First-principles data

r2SCAN+U run on orthorhombic AlWO4 [#65] finished: crystallographic density D_x = 7.56 g cm⁻³ [measured: AlWO4 (C2/m): density = 7.69 g/cm³ (single crystal)]